{"compound": "amorphous Al2O3 surface bearing 7.2 OH groups per nm²", "system": "reaction imidazole → N2C3H3* + H* (by N-H scission), 1.11 nm² cell, gas at 10 Pa", "method": "transition-state theory on r²SCAN+rVV10", "remark": "this method missed its lab check on sticking probabilities; one patch of a glass that a learned potential made; the slab has a lower form; with estimated vibrations", "log10(ν / s⁻¹) of the reaction out of the adsorbed state at 250 °C": 11.8, "base-10 logarithm of the unimolecular rate constant from the adsorbed state in s⁻¹ at 250 °C": -4.7}
{"compound": "reaction [Bi(H2O)8]³⁺ + C2H3O2⁻ ⇌ [Bi(C2H3O2)(H2O)6]²⁺ + 2 H2O in aqueous solution", "system": "ligand, in any protonation state: acetate", "method": "ωB97M-V/SMD//B3LYP-D4 with 12 explicit outer waters", "remark": "this method missed its lab check; the method's mean absolute error on like measurements is 1.8 log units; a structure keeps a stray imaginary mode", "log10 of the complex formation constant at 25 °C": 4.3, "standard Gibbs free energy change for the reaction at 25 °C [kJ mol⁻¹]": -24.4}
{"compound": "alpha-quartz SiO2", "system": "substitutional N on the O site paired with substitutional N on the O site, charge +1, spin 1/2, about C1 symmetry, nucleus: Si with 3 O at 1.58 to 1.61 Å and 1 N at 1.81 Å, 1.81 Å from the atom with the most spin", "method": "HSE", "remark": "the isotropic part lacks core polarization", "A_iso(²⁹Si) [MHz]": 13.3, "axial component b of the ²⁹Si hyperfine tensor (A∥ = a + 2b) [MHz]": -0.64}
{"compound": "amorphous InGaZnO4 of low density (5.24 g/cm³)", "system": "Zn atom (bonded to 4 O; 3.80 Å from the defect) at interstitial H (charge -1; as H on metal; nearest metals Zn at 1.8 Å, In at 1.9 Å, In at 2.8 Å, Ga at 2.8 Å and In at 3.1 Å)", "method": "r²SCAN", "remark": "such values missed their lab check; a learned potential made the glass; usually not the lowest form at this charge", "⁶⁷Zn quadrupole coupling C_Q (eQV_zz/h) [MHz]": 25.9, "EFG asymmetry parameter η": 0.42}
{"compound": "polar orthorhombic (Pca21) HfO2 with Mg on 6.25% of the cation sites and compensating vacancies on 3.12% of the O sites", "system": "stress-free, one quasi-random Hf30Mg2O62 cell", "method": "r²SCAN+rVV10", "mean Bader net atomic charge on magnesium [e]": 1.77, "mean Bader net atomic charge on hafnium [e]": 2.72, "mean Bader net atomic charge on oxygen [e]": -1.38}
{"compound": "monoclinic HfO2", "system": "Ti interstitial, charge +1, spin 1/2, about Ci symmetry, nucleus: O with 1 Ti at 2.05 Å and 3 Hf at 2.08 to 2.19 Å, 2.05 Å from the atom with the most spin, mean of 2 alike", "method": "r²SCAN on HSE06 geometries", "remark": "in a test radical the isotropic part was over 25% off the all-electron value", "isotropic ¹⁷O HFCC [MHz]": -0.10, "uniaxial hyperfine constant b of the oxygen-17 nucleus (A∥ = a + 2b) [MHz]": -1.84}
{"compound": "amorphous indium-gallium oxide (1:1 In:Ga)", "system": "Ga atom (bonded to 4 O; to 5 O without the defect; 2.29 Å from the defect) at an O vacancy (charge +2; the missing O was bonded to 2 In and 1 Ga; nearest metals In at 2.2 Å, In at 2.2 Å, Ga at 2.3 Å, Ga at 3.5 Å and Ga at 3.5 Å)", "method": "r²SCAN", "remark": "not checked against measurements; a learned potential made the glass; without the cell's charged background, about 0.2 eV higher per unit of positive charge; with the core hole its sign may differ", "initial-state Ga 1s binding energy relative to the average for gallium in the defect-free film [eV]": 0.51, "initial-state Ga 1s core-level binding energy shift relative to the same atom in the defect-free structure [eV]": 0.68}
{"compound": "an O vacancy in amorphous Ga-Zn oxide (Ga:Zn = 2:1)", "system": "168-atom sample no. 3", "method": "HSE06 (relaxed in HSE06) + transition-state theory with r²SCAN prefactors", "remark": "a learned potential made the glass; not checked against measurements", "log10 D (cm²/s) at 100 °C, q = +2": -25.1, "log10 D (cm²/s) at 200 °C, q = +2": -19.8, "log10 D (cm²/s) at 300 °C, q = +2": -16.4, "log10 D (cm²/s) at 400 °C, q = +2": -14.1}
{"compound": "bcc Mo(110) / D022 Al3Hf(112) junction", "system": "listed from the bottom up, matched at 12:3 surface cells, strained by up to 0.8%, close-packed rows parallel", "method": "r²SCAN", "remark": "an idealized interface", "net charge per unit area of the bottom Mo from Bader analysis [e/nm²]": -4.2, "net Bader charge per area σ_Bader of the upper Al3Hf [e/nm²]": 4.2}
{"compound": "Ir", "space_group": "Fm-3m", "system": "(3 -1 1) surface plane, unreconstructed, vicinal to (100)", "method": "LDA on rescaled PBEsol geometries", "remark": "not checked against measurements", "E_surf [J/m^2]": 3.48}
{"compound": "bare Ru(0001) slab", "system": "bis(ethylcyclopentadienyl)ruthenium adsorbed on a full inhibitor layer of hexanethiol (bound by HexSH → C6H13S* + ½ H2; 5.7 per nm²), less one molecule per cell,, 1.57 nm² cell, gas at 10 Pa", "method": "transition-state theory on optB88-vdW//r²SCAN+rVV10", "remark": "not checked against measurements; with estimated vibrations", "log10 of the equilibrium fractional coverage of the molecular (non-dissociated) precursor state at 250 °C, ignoring its reactions": -7.9}
{"compound": "CoSi2", "space_group": "Fm-3m", "system": "freestanding [100]-oriented nanowire, 0.42 nm in diameter,, 6 atoms per repeat, as Co2Si4", "method": "RPBE on rescaled r²SCAN geometries", "largest local magnetic moment on any atom [μB]": 0.77, "minimum local magnetic moment (negative if antiparallel to the largest) [μB]": 0.02, "sum of local magnetic moments per 6-atom cell [μB]": 1.62}
{"compound": "amorphous In-Ga-Zn oxide (In:Ga:Zn = 2:1:3)", "system": "metal with a share of the trapped electrons at an O vacancy (charge 0)", "method": "LAK ΔSCF on r²SCAN geometries", "remark": "not checked against measurements; a learned potential made the glass; some sites may ionize in a larger cell; some sites include a lasting rearrangement of the glass", "In 3d core-level shift (CLS) averaged over 8 In sites and referenced to the mean In binding energy in the defect-free film [eV]": -0.49, "lower end of the range of In 3d binding-energy shifts ΔE_b at 8 In sites (zero at the In mean of the film without defects) [eV]": -0.77, "shift in In 3d core-electron binding energy (ΔCEBE) from the In average of the film without defects, maximum of 8 indium sites [eV]": -0.06, "site-to-site variation (1σ) in the In 3d core-level shift across the 8 sites where the atom in question is In [eV]": 0.24, "In 3d BE shift vs. the defect-free film's In mean (average of the 3 sites with 3 O as bonded neighbors) [eV]": -0.41, "In 3d BE shift vs. the defect-free film's In mean (average of the 3 sites with 5 O as bonded neighbors) [eV]": -0.62}
{"compound": "c-BN", "system": "substitutional As on the B site, charge +1, 1 unpaired electron, no free-carrier scattering, 1e20 defects/cm³, 300 K, relaxation-time approximation", "method": "HSE06 (partly with r²SCAN force constants) + T-matrix and Boltzmann transport", "remark": "the same calculation in r2SCAN missed its lab check on dopants that give free carriers; the defect's scattering is probably a little low; leaves out scattering by the defect's spin or reorientation; from a small supercell, whose images affect the defect strongly", "vibrational frequency below which modes carry 50% of the phonon heat flux [THz]": 9.6, "phonon mean-free-path threshold below which 50% of heat conduction occurs [nm]": 110}
{"compound": "*CH2C(O)CHC(O)CHO + *O → *CH2C(O)CHC(O)CO + *OH on Cu(111)", "method": "rev-vdW-DF2", "remark": "this method missed its lab check", "activation barrier with respect to the separately adsorbed reactants [eV]": 0.88}
{"compound": "reaction TaI5(g) + 14 AlH(CH3)2(g) → Al3Ta(s) + 15/2 Al(CH3)3(g) + 2 Al(CH3)2I(g) + 3/2 Al(CH3)I2(g) + 7 H2(g)", "method": "RPBE//rev-vdW-DF2", "remark": "this method missed its lab check, putting depositions too far uphill", "electronic energy of reaction [eV]": -8.88, "free energy change of the reaction at 200 °C, 1 bar of each gas [eV]": -9.14, "free energy change of the reaction at 300 °C, 1 bar of each gas [eV]": -9.25, "free energy change of the reaction at 400 °C, 1 bar of each gas [eV]": -9.36}